Computed values

When the B20 CoSi(001) / 7 atomic planes of N-terminated rock-salt TaN(111) / B20 CoSi(001) junction (listed from the bottom up, matched at 5:12:5 surface cells, strained by up to 2.7%, each crystal's close-packed rows turned from the last one's by 7° then 7°) is calculated with r2SCAN + Landauer transport (remark: this method missed its lab check on sharp joins of pure metals; an idealized interface; sensitive to the Fermi level; a layer is distorted or partly rebuilt; sensitive to the cell, as the crystal has few channels), the RA of the spin-up channel alone is 221 fΩ m² and the AR_↓ is 635 fΩ m².
We ran r2SCAN + Landauer transport on cobalt incorporated on the aluminum sublattice at the Σ5 (210) symmetric tilt grain boundary about [001] in CsCl-type RuAl (solute coverage of 0.84 nm⁻²) (remark: this method missed its lab check on pure metals' clean boundaries; what a magnetic solute adds depends strongly on the functional; the functionals differ on the solute's moment; may not be converged) and found that its RA of the spin-up channel alone is 3.76 fΩ m² and its AR_↓ is 3.67 fΩ m².
When Ni at the Σ9 (114)[1-10] symmetric tilt grain boundary in fcc Rh (substituting for Rh, 0.82 solute atoms per nm²) is calculated with r2SCAN + Landauer transport (remark: this method missed its lab check on pure metals' clean boundaries; what a magnetic solute adds depends strongly on the functional; the functionals differ on the solute's moment; may not be converged), the RA of the spin-up channel alone is 0.836 fΩ m² and the AR_↓ is 0.821 fΩ m².
We ran r2SCAN + Landauer transport on the Co-decorated Σ3(112)/[1-10] STGB in fcc-Cu (on Cu sites, solute coverage 3.19 atoms/nm²) (remark: this method missed its lab check on pure metals' clean boundaries; the solute hardly binds there; the solute's site lies off the boundary plane; the functionals differ widely on the added resistance; what a magnetic solute adds depends strongly on the functional; may not be converged) and found that its RA of the spin-up channel alone is 0.218 fΩ m² and its AR_↓ is 0.458 fΩ m².
We ran r2SCAN + Landauer transport on Mn substituting for Sc at the Σ3 (112)[1-10] symmetric tilt grain boundary of L1₂ Al3Sc (solute coverage of 0.61 nm⁻²) (remark: this method missed its lab check on pure metals' clean boundaries; what a magnetic solute adds depends strongly on the functional; may not be converged) and found that its RA of the spin-up channel alone is 3.80 fΩ m² and its AR_↓ is 3.60 fΩ m².